Computed values

zinc blende Si0.5Ge0.5, sulfur dopant on a silicon site, alloy with ordered site occupancy, spin-only moment 1 μ_B at charge state +1, 0 μ_B at charge state 0
functional: DD-r²SCAN
mass-weighted displacement ΔQ between the charge states (+1/0): 0.54 amu^½ Å
largest displacement of an atom between the charge states (+1/0): 0.02 Å

rutile (TiO2), ruthenium interstitial, at the chemical-potential limit giving the lowest formation energy, Δμ(Ru) = 0 eV (elemental reference)
functional: r²SCAN with HSE06 band edges + a polaron self-interaction correction
remark: a lower state may be missing; not checked against measurements
formation energy with Fermi level at valence band top (charge +1): 0.31 eV

amorphous Si3N4 with surface densities of 4.3 NH2 and 4.3 NH per nm², reaction [C2H3O2]* + MoO2(acac)2 → acac* + [C2H3O2]MoO2(acac) (MoO2(acac)2 = bis(acetylacetonato)dioxomolybdenum) at a full inhibitor layer of acetic acid (bound by AcOH + NH2* → C2H3O2* + NH3; 4.3 per nm²), less one molecule per cell,, surface cell area 1.16 nm²
functional: r²SCAN+rVV10
remark: not checked against measurements; a higher saddle may lie on the way; a structure isn't fully relaxed; from a constrained structure, not a true saddle; its edge-sharing tetrahedra may be unusually reactive; one patch of a glass that a learned potential made; the slab has a lower form
transition-state energy (relative to the separated reactants): 2.34 eV

a-Ga2O3, Ga atom (neighbours O at 1.87, 1.90, 1.97, 2.02 and 2.07 Å; nearest metal Ga at 2.96 Å; 4.14 Å from the defect) at an O vacancy (charge +1; the missing O was bonded to 3 Ga; nearest metals Ga at 1.7 Å, Ga at 2.0 Å, Ga at 2.3 Å, Ga at 3.1 Å and Ga at 3.2 Å)
functional: LAK on r²SCAN geometries
remark: not checked against measurements; a learned potential made the glass; the isotropic part lacks core polarization; this form is never the stable one in HSE06
isotropic ⁶⁹Ga hyperfine coupling: 66.5 MHz
principal ⁶⁹Ga hyperfine value (smallest in size): 64.2 MHz
principal ⁶⁹Ga hyperfine value (middle in size): 64.3 MHz
principal ⁶⁹Ga hyperfine value (largest in size): 70.8 MHz

Ti-alloyed polar Pca2₁ Hf0.5Zr0.5O2 with Ti on 6.25% of cation sites, polar-phase (111) in-plane lattice, ε∥ = -1%, this phase in its lowest-energy epitaxial orientation, single quasirandom Hf15Zr15Ti2O64 supercell
functional: r2SCAN meta-GGA
remark: not checked against measurements
energy relative to the polar Pca21 film: 0.0 meV per formula unit

single Hf atom on free-standing ML 1T-PtSe2 with a top-bottom Se vacancy pair at the shortest possible separation
functional: rev-vdW-DF2 on r²SCAN+rVV10 geometries
remark: not checked against measurements; a trap on the path costs more to leave
barrier to pass through the sheet from where it lands: 1.00 eV

interstitial O2 molecule in amorphous In-Ga-Zn oxide (In:Ga:Zn = 2:3:1), site next to a void, relaxing at q = 0 to triplet O2 with no O–metal bonds
functional: DD-PBE0
remark: a learned potential made the glass; not checked against measurements, and a related check on crystals missed; one site in one model
transition level below conduction band (0/-2): 1.07 eV
transition level below conduction band (0/-1): 1.04 eV
transition level below conduction band (-1/-2): 1.09 eV

CH3CH2CH3 adsorbed on Al-terminated Al3Ta(110)
functional: r²SCAN+rVV10//rev-vdW-DF2
remark: the same calculation in rev-vdW-DF2 missed its lab check
adsorption energy (negative if bound): -0.28 eV
formation energy (against CH4(g) and H2(g)): 1.22 eV